Calculated properties

According to r2SCAN+rVV10, a film of Cr₂AlC (0001) on LaZn₅ (0001), lattice match 2 has a work of separation W_sep of 4.26 J m⁻², a shortest interatomic distance across the interface of 2.59 Å and a ΔΦ (film relative to the substrate) of 0.139 eV.
According to r2SCAN+rVV10, Fm-3m Al(111) on F-43m ZnTe(110) has a shortest interatomic distance across the interface of 2.55 Å and an interfacial dipole energy of -0.286 eV.